A surface Rh atom (bonded to H and 9 Rh; level with the adsorbate-free surface's top heavy atom; one of 2 alike) beside reacted SiH2I2 (split into SiH (on Rh), H (on Rh) and 2 × I (on Rh)) on bare (111)-oriented rhodium surface (surface coverage 1.01 nm⁻²) was studied in RPBE ΔSCF on r2SCAN+rVV10 geometries (remark: its lab check passed, but had no case like this; other products may be lower), where its rhodium 3d5/2 electron binding energy below the Fermi level after calibration against a single experimental peak equals 306.74 eV and its Rh 3d5/2 core-level shift with respect to the substrate line equals -0.48 eV.